DFT results

As₂Se₃ (amorphous), one CO molecule, most stable location in one simulation box, center-to-nearest-atom distance in undisturbed glass: 2.7 Å, shortest contact: C···As 2.76 Å by r²SCAN+rVV10 (remark: not checked against measurements; a learned potential made the glass) → incorporation energy E_inc (free-gas reference, negative means bound) -0.12 eV, zero-point vibrational energy (ZPVE) correction to the solution energy 0.04 eV
amorphous Ga-Zn oxide (Ga:Zn = 2:1), Ga atom (bonded to 4 O; 3.99 Å from the defect) at interstitial H (charge -1; as a hydroxyl; nearest metals Ga at 2.4 Å, Zn at 2.4 Å, Zn at 2.5 Å, Ga at 3.0 Å and Ga at 3.4 Å) by DFT-r2SCAN (remark: such values missed their lab check; a learned potential made the glass; metals trap two of the electrons; includes a lasting rearrangement of the glass; the sign means little, as η is near 1) → NQCC C_Q for Ga-71 -8.4 MHz, EFG asymmetry parameter η 0.92